Simulation summary

- CoZnO2 (P3m1), -0.75% equibiaxial strain in (0001): rigid-ion Morse (force field) (remark: not the ground state) E_strain 0.727 meV/atom, direction-averaged in-plane stress σip (positive for tension) -1.331 GPa
- HfSiO4 (Cmmm): HSE06@PBE calculated Eg (direct) 3.706 eV
- Au3Ag2 (P4/mmm): SCAN cell volume per atom 17 Å³ per atom
- TiMoN2 (P-3m1): PBEsol frequency of the lowest Γ-point optical mode (negative values denote imaginary frequencies) 233.6 cm^-1
- ordered CsSn2Cl2.5Br2.5 (Cm): PET-OMAD-S (machine-learned potential) (remark: without LO-TO splitting) top zone-centre optical mode 228 cm^-1
- ZrTa2WC4 (Cmmm), +1% equibiaxial strain in (010): WC calculated Eg 0.0 eV
- ordered Hg0.5Zn0.5Se0.5Te0.5 (R3m), uniaxially strained by +2% along [11-20]: vdW-DF-cx cell volume per atom 29 Å³ per atom
- CO2 (C2), -4.5% equibiaxial strain in (001): PBEsol E_strain 36.11 meV/atom, direction-averaged in-plane stress σip (positive for tension) -13.91 GPa
- ordered Cd0.5Zn0.5Te (Pmn21), +1% equibiaxial strain in (001): r2SCAN calculated Eg 1.4 eV
- rock-salt ZrN (Fm-3m): PBE formation energy -1.8 eV atom⁻¹ [experiment: formation enthalpy = -368.4 kJ/mol (B1)]
- wurtzite MgTe, +2.4% equibiaxial strain in (11-20): PBE lattice parameter a 4.666 angstrom, c-axis length 7.679 angstrom, density ρ 3.566 g/cm^3, mean nearest-neighbour distance 2.832 angstrom, shortest Te–X distance (X in the first shell) 2.832 angstrom, distance from Te to its farthest first-shell neighbor 2.861 angstrom [experiment: unstrained MgTe (hexagonal, P63mc): density = 3.86 g/cm³; unstrained MgTe (wurtzite, P63mc): a = 4.53, c = 7.35 Å]
- Au3In4Sn2 (P-3m1), uniaxially strained by +1.5% along [0001]: r2SCAN+SOC electronic density of states near the Fermi level (within about 0.2 eV) 0.320 states/eV per atom